Simulation summary

- ScFeGe (#189), uniaxial ε_[0001] = +1.6%, ε⊥ = 0: PBE mean NN distance 2.597 Å, minimum first-shell distance around Fe 2.488 Å, distance from Fe to its farthest first-shell neighbor 2.583 Å
- SiSn (#160), -3% (0001) biaxial strain, out-of-plane dimension fixed: PBEsol mean NN distance 2.538 Å, minimum first-shell distance around Sn 2.537 Å, distance from Sn to its farthest first-shell neighbor 2.574 Å